With ωB97M-V//ωB97X-D3(BJ), we obtain for gaseous Ta(SiH3)F4 (name: tetrafluoro(silyl)tantalum) an RMS radius of the vertically ionized orbital of 1.7 Å.
With ωB97M-V//ωB97X-D3(BJ), we obtain for gaseous Al(vinyl)2 (name: divinylaluminium) an RMS radius of the vertically ionized orbital of 1.8 Å.
With ωB97M-V//ωB97X-D3(BJ), we obtain for gaseous MoO2Cl(NMe2) (name: chloro(dimethylamido)dioxomolybdenum) an RMS radius of the vertically ionized orbital of 1.9 Å.
With ωB97M-V//ωB97X-D3(BJ), we obtain for gaseous Si(SiMe3)F3 (name: trifluoro(trimethylsilyl)silane) an RMS radius of the vertically ionized orbital of 2.0 Å.
Calculations on gaseous Sn(SiMe3)Cl3 (name: trichloro(trimethylsilyl)tin) with ωB97M-V//ωB97X-D3(BJ) yield an RMS radius of the vertically ionized orbital of 2.5 Å.
Calculations on gaseous SiMe2(OSiH3) (name: dimethyl(siloxo)silicon) with ωB97M-V//ωB97X-D3(BJ) yield an RMS radius of the vertically ionized orbital of 1.7 Å.
With ωB97M-V//ωB97X-D3(BJ), we obtain for gaseous Pt(CO)2(NH3) (name: amminedicarbonylplatinum) an RMS radius of the vertically ionized orbital of 1.7 Å.
Calculations on gaseous AlEt2 (name: diethylaluminium) with ωB97M-V//ωB97X-D3(BJ) yield an RMS radius of the vertically ionized orbital of 1.9 Å.
With ωB97M-V//ωB97X-D3(BJ), we obtain for gaseous Zr(SiH3)(OMe)3 (name: trimethoxo(silyl)zirconium) an RMS radius of the vertically ionized orbital of 1.7 Å.